DFT results

## Sc3Ru2Al (P4/mmm)
GGA-PBEsol results
remark: without LO-TO splitting
highest-frequency Γ mode without LO–TO splitting: 329 cm⁻¹

## SnGe4S2Se3 (R3m)
GGA-PBEsol results
remark: without LO-TO splitting
highest-frequency Γ mode without LO–TO splitting: 246 cm⁻¹